Computed values

Q: What does LAK on r2SCAN geometries give for an O atom (bonded to 1 In and 3 Zn at 1.98 to 2.06 Å) in non-crystalline InGaZnO4 formed by cooling at 3 kelvin per picosecond (quenched, defect-free, sample ID 2) (remark: such values missed their lab check; a learned potential made the glass)?
A: The C_Q(¹⁷O) is -2.51 MHz.